{"compound": "Ca2SnO4", "space_group": "Pbam", "system": "Au_Sn, 1 in 4", "method": "MS-B86bl", "total spin moment per cell [μ_B]": 1, "largest local spin magnetic moment μ_spin [μ_B]": 0.321}